r²SCAN predicts that an O atom (bonded to 1 In, 1 Ga and 2 Zn; 2.92 Å from the defect) at interstitial H (charge +1; as a hydroxyl; nearest metals Ga at 2.3 Å, Zn at 2.5 Å, Zn at 2.5 Å, In at 2.6 Å and Zn at 2.7 Å) in amorphous InGaZnO4 (a-InGaZnO4) (remark: such values missed their lab check; a learned potential made the glass) has a nuclear quadrupole coupling constant C_Q of ¹⁷O of 2.70 MHz and a quadrupolar asymmetry parameter ηQ of 0.65.